Calculated properties

The (001) surface of copper manganese telluride Cu₄MnTe₄ (space group I4̄2m) (t_film = 17.7 Å) was studied in DFT (PBEsol), where its density of states within about 0.2 eV of the Fermi level equals 0.471 states/eV per atom, its spin polarisation near the Fermi level equals 45.12 % and its largest spin moment on one atom equals 3.529 μB.
Within BLYP, the (100) surface of intermetallic Ir₃Rh (space group I4/mmm) (t_film = 7.6 Å) is found to have a density of states within about 0.2 eV of the Fermi level of 1.584 states/eV per atom.
Within HSE06 hybrid DFT, a (11-20) film of YScAu2Ga2 (about 9 Å thick, with Hg for the outermost Au) is found to have a density of states within about 0.2 eV of the Fermi level of 0.510 states/eV per atom.
Within HSE06 hybrid DFT, the (010) surface of intermetallic Sc₅Bi (space group Cmmm) (t_film = 7.0 Å) is found to have a density of states within about 0.2 eV of the Fermi level of 1.578 states/eV per atom.